crystal; case; theory; remark; result
Si-site As at the coincidence heterointerface of CoSi₂(111) (Si termination) with Ti(0001); A = 0.86 nm² per solute, coincidence lattice of 7:12 surface meshes, azimuthal rotation 10.9°, Ti strained by -2.2% and -2.2%; DFT (PBEsol); "not checked against measurements; an idealized interface, with no sites tried inside the Ti; the partner has distorted; the interface was relaxed in a higher electronic state"; segregation energy from a substitutional site in bulk CoSi2 (negative if bound) (most stable site) -0.71 eV
W on the Si site at the Σ11 (113)[11̄0] symmetric tilt grain boundary in fluorite CoSi₂; 0.94 nm² per solute atom; RPBE; not checked against measurements; segregation energy from a substitutional site in bulk CoSi2 (negative if bound) (most stable site) -0.22 eV
S substituting for Si at the coincidence interface of Si-terminated CoSi2(111) with N-terminated wurtzite AlN(000-1); Si-site substitutional solute 1.3 Å off the interface plane, 1 solute per 1.10 nm², 9:13 surface-cell ratio, 13.9° in-plane rotation, AlN under 0.7% and 0.7% strain; r2SCAN meta-GGA; "not checked against measurements; an idealized interface, with no sites tried inside the AlN"; segregation energy from a substitutional site in bulk CoSi2 (negative if bound) -0.24 eV
P substituting for Co at the coincidence interface of Si-terminated CoSi2(111) with β-Si3N4(0001); one solute atom per 0.49 nm², matched at 4:1 surface cells, rotated by 0°, Si3N4 strained by -1.2% and -1.2%; RPBE; "not checked against measurements; an idealized interface, with no sites tried inside the Si3N4"; segregation energy from a substitutional site in bulk CoSi2 (negative if bound) (most stable site) -0.66 eV
Si-site Al at the coincidence heterointerface of CoSi₂(111) (Si termination) with Ru(0001); A = 0.86 nm² per solute, coincidence lattice of 7:13 surface meshes, azimuthal rotation 5.2°, Ru strained by 2% and 2%; DFT (PBEsol); "not checked against measurements; an idealized interface, with no sites tried inside the Ru"; segregation energy from a substitutional site in bulk CoSi2 (negative if bound) (most stable site) -0.28 eV
B-for-Si substitution at the Si-terminated CoSi₂(111)/Ta-terminated TaN(0001) (WC-type) CSL interface; 1 solute per 0.86 nm², 7:12 surface unit cell match, twist angle 10.9°, TaN strain -2.2% and -2.2%; RPBE; "not checked against measurements; an idealized interface, with no sites tried inside the TaN"; segregation energy from a substitutional site in bulk CoSi2 (negative if bound) (most stable site) -1.49 eV
Cl substituting for Si at the coincidence interface of Si-terminated CoSi2(111) with bcc Ta(110); Si-site substitution 2.5 Å from the interfacial plane, one impurity atom per 1.22 nm², supercell of 5:8 surface unit cells, 24.7° in-plane rotation, 0.5% and -1.5% strain applied to Ta; r2SCAN meta-GGA; "not checked against measurements; an idealized interface, with no sites tried inside the Ta"; segregation energy from a substitutional site in bulk CoSi2 (negative if bound) 0.12 eV
Cl substituting for Co at the coincidence interface of Si-terminated CoSi2(111) with two sheets of graphene; substituting for Co 0.8 Å from the interface plane, one solute atom per 1.10 nm², matched at 3:7 surface cells, rotated by 10.9°, graphene strained by 0.1% and 0.1%; r²SCAN+rVV10; "not checked against measurements; an idealized interface, with no sites tried inside the graphene; the solute relaxes over 1 Å off that site"; segregation energy from a substitutional site in bulk CoSi2 (negative if bound) -3.10 eV
antimony substituted for silicon at the coincidence interface joining the silicon-terminated (111) faces of CoSi₂ and 3C-SiC; Si-site substitutional solute 1.0 Å off the interface plane, 1 solute per 1.10 nm², 9:13 surface-cell ratio, 13.9° in-plane rotation, SiC under 1.5% and 1.5% strain; r2SCAN meta-GGA; "not checked against measurements; an idealized interface, with no sites tried inside the SiC"; segregation energy from a substitutional site in bulk CoSi2 (negative if bound) -0.27 eV